First-principles data

## CuGd3O6 [P-1]
r2SCAN+U results
wavenumber of the lowest optical phonon at the Γ point: 73 cm-1

## Na3Mn2Cl8 [C2/m]
r2SCAN+U+rVV10 results
average volume per atom: 23.1 Å3/atom

## cubic GeMg2
r²SCAN results
a-axis lattice thermal conductivity at 300 K (r2SCAN, phonon BTE): 10.14 W/m-K
lattice thermal cond. κ_latt ∥ b (T = 300 K, r2SCAN, Boltzmann eq.): 10.14 W/m-K
κph ∥ c (300 K, BTE, r2SCAN): 10.14 W/m-K
phonon mean free path at 50% cumulative lattice thermal conductivity at 300 K (BTE, r2SCAN): 14.6 nm
direction-averaged phonon thermal conductivity of the isotopically pure crystal at 300 K from the Boltzmann transport equation with r2SCAN: 10.85 W/m-K
four-phonon contribution to the total scattering rate of heat-carrying phonons at 300 K (BTE, r2SCAN): 7.9 %
experiment: thermal conductivity = 13 W/(m K) (298 K, undoped)

## Cu2FLa4 [I4/mmm]
r²SCAN results
crystal density: 6.31 g/cc
E_hull (compound itself excluded from the hull): 124 meV per atom
atomization energy per atom: 4.32 eV per atom
N(EF): 0.55 per eV per atom